delafossite ScAgO2 (R-3m) was studied in SevenNet-l3i5 (machine-learned potential), where its VRH shear modulus G equals 32.70 GPa, its Hill-averaged Young's modulus equals 90.17 GPa, its c11 equals 184.9 GPa, its c12 equals 70.13 GPa, its c13 equals 81.56 GPa and its c33 equals 310.8 GPa.
ScZnIn₂ (P4/mmm) was studied in MACE-MPA-0 (machine-learned potential), where its VRH shear modulus G equals 33.27 GPa, its Hill-averaged Young's modulus equals 84.52 GPa, its c11 equals 96.27 GPa, its c12 equals 39.10 GPa, its c13 equals 45.72 GPa and its c33 equals 98.47 GPa.
ordered Sr₂Zn₀.₅Cd₀.₅Si₂OS₆ (P4̄) was studied in MACE-MPA-0 (machine-learned potential), where its VRH shear modulus G equals 18.30 GPa, its Hill-averaged Young's modulus equals 47.86 GPa, its c11 equals 73.79 GPa, its c12 equals 33.19 GPa, its c13 equals 22.94 GPa and its c33 equals 68.58 GPa.
ordered In₀.₄Ga₀.₆As (Cm) was studied in PET-OMat-S (machine-learned potential), where its VRH shear modulus G equals 30.87 GPa, its Hill-averaged Young's modulus equals 77.72 GPa, its Poisson's ratio νH in the Hill approximation equals 0.259, its hardness (Vickers, empirical estimate) equals 4.662 GPa, its aggregate compressional wave velocity VP equals 4.278 km s⁻¹ and its vt (polycrystal) equals 2.440 km s⁻¹.
Mn4Co3Ni (Amm2) was studied in PET-OMat-S (machine-learned potential), where its VRH shear modulus G equals 71.68 GPa, its Hill-averaged Young's modulus equals 187.5 GPa, its Poisson's ratio νH in the Hill approximation equals 0.308, its aggregate compressional wave velocity VP equals 5.387 km s⁻¹, its vt (polycrystal) equals 2.840 km s⁻¹ and its Debye temperature from elastic wave velocities equals 429.9 K.
Within PET-OMAD-S (machine-learned potential), Ba₂MgAs₂ (Ibam) is found to have a VRH shear modulus G of 16.34 GPa, a Hill-averaged Young's modulus of 42.78 GPa, a Poisson's ratio νH in the Hill approximation of 0.309, an aggregate compressional wave velocity VP of 3.521 km s⁻¹, a vt (polycrystal) of 1.851 km s⁻¹ and a Debye temperature from elastic wave velocities of 195.7 K.
ordered Mg₀.₁Cd₀.₃Zn₀.₆S (Pm) was studied in PET-MAD-S 1.6+D3(BJ) (machine-learned potential), where its VRH shear modulus G equals 23.90 GPa, its Hill-averaged Young's modulus equals 64.31 GPa, its Poisson's ratio νH in the Hill approximation equals 0.345, its aggregate compressional wave velocity VP equals 4.904 km s⁻¹, its vt (polycrystal) equals 2.383 km s⁻¹ and its Debye temperature from elastic wave velocities equals 288.1 K.
CSi₄ (Imm2) was studied in PET-OMAD-S (machine-learned potential), where its VRH shear modulus G equals 65.35 GPa, its Hill-averaged Young's modulus equals 163.8 GPa, its Poisson's ratio νH in the Hill approximation equals 0.253, its hardness (Vickers, empirical estimate) equals 9.868 GPa, its aggregate compressional wave velocity VP equals 8.584 km s⁻¹ and its vt (polycrystal) equals 4.935 km s⁻¹.
Within MACE-MPA-0 (machine-learned potential), CoGaO₃ (P6₃/mmc) is found to have a VRH shear modulus G of 33.90 GPa, a Hill-averaged Young's modulus of 94.60 GPa, a c11 of 199.6 GPa, a c12 of 176.4 GPa, a c13 of 92.54 GPa and a c33 of 238.4 GPa.
MnRu₂In₃ (P4/mmm) was studied in DFT (PBEsol), where its VRH shear modulus G equals 63.68 GPa, its Hill-averaged Young's modulus equals 166.7 GPa, its c11 equals 191.6 GPa, its c12 equals 107.7 GPa, its c13 equals 128.9 GPa and its c33 equals 198.5 GPa.
Within AM05, CsLi2I3 (P-4m2) is found to have a VRH shear modulus G of 5.54 GPa, a Hill-averaged Young's modulus of 14.42 GPa, a c11 of 21.19 GPa, a c12 of 5.66 GPa and a c13 of 9.30 GPa.
Within vdW-DF2, MgCd₂SSe₂ (Imm2) is found to have a VRH shear modulus G of 14.58 GPa, a Hill-averaged Young's modulus of 39.72 GPa, a Poisson's ratio νH in the Hill approximation of 0.362, an aggregate compressional wave velocity VP of 4.001 km s⁻¹ and a vt (polycrystal) of 1.863 km s⁻¹.
Within r2SCAN meta-GGA, BeCN2 (I-42d) is found to have a VRH shear modulus G of 54.71 GPa, a Hill-averaged Young's modulus of 141.1 GPa, a c11 of 134.8 GPa, a c12 of 43.69 GPa and a c13 of 106.7 GPa.
Within DFT (PBEsol), CdZn₅SSe₅ (P3m1) is found to have a VRH shear modulus G of 25.77 GPa, a Hill-averaged Young's modulus of 68.21 GPa, a c11 of 100.1 GPa, a c12 of 49.78 GPa and a c13 of 39.85 GPa.
ordered Hf₀.₅Ti₀.₅F₃ (Fm3̄m) was studied in SevenNet-l3i5 (machine-learned potential) (remark: doubtful: the cell is unstable against strain in DFT), where its VRH shear modulus G equals 18.67 GPa, its Hill-averaged Young's modulus equals 48.92 GPa, its c11 equals 144.5 GPa, its c12 equals -7.80 GPa, its c44 equals 3.09 GPa and its Poisson's ratio νH in the Hill approximation equals 0.310.
Within PET-OMat-S (machine-learned potential), Pd₃Ni₃Ag₂AuGa₆ (R3) is found to have a VRH shear modulus G of 34.89 GPa, a Hill-averaged Young's modulus of 94.80 GPa, a c11 of 160.6 GPa, a c12 of 90.24 GPa, a c13 of 79.10 GPa and a c33 of 188.2 GPa.